Computed values

| compound | system | functional | remark | result |
|---|---|---|---|---|
| amorphous InGaZnO4 of low density (4.75 g/cm³) | In atom (bonded to 5 O; 3.89 Å from the defect) at interstitial H (charge -1; as H on metal; nearest metals Ga at 1.6 Å, Zn at 2.1 Å, Ga at 3.2 Å, Zn at 3.4 Å and In at 3.7 Å) | r2SCAN | such values missed their lab check, which had only other elements; a learned potential made the glass; usually not the lowest form at this charge | quadrupole coupling C_Q of ¹¹⁵In 289 MHz; field-gradient asymmetry η 0.63 |
| amorphous SiO2 surface at a coverage of 4.1 OH per nm² | C atom (in C8H20HfN2; bonded to 2 H, N and C; one of 4 alike) of the adsorbed product of the step O-H* + O-Hf(NEt2)3* → (O)2Hf(NEt2)2* + HNEt2 (earlier: Hf(NEt2)4 binds at O-H and loses NEt2 as HNEt2), coverage 0.69 × 10¹⁴ cm⁻² | r2SCAN ΔSCF on r2SCAN+rVV10 geometries | not checked against measurements; one small patch, and a learned potential made the glass; the surface is metastable, as it has a lower form; the product may have lower forms | core-level C 1s binding-energy shift (relative to C bonded to 2 H, N and C in gaseous Hf(NEt2)4) -0.02 eV; initial-state part of the C 1s shift (relative to C bonded to 2 H, N and C in gaseous Hf(NEt2)4) 0.52 eV; final-state (screening) part of the C 1s shift (relative to C bonded to 2 H, N and C in gaseous Hf(NEt2)4) -0.54 eV |